Calculated properties

compound, space group, functional, elastic stiffness constant C44 [GPa], ν (Hill average), longitudinal sound velocity v_l (polycrystalline) [km s⁻¹], S-wave velocity of the polycrystalline material [km s⁻¹], Debye temperature from elastic wave velocities [K]
PbInIO6, P312, MACE-MPA-0 (machine-learned potential), 30.52, 0.295, 4.273, 2.302, 305.8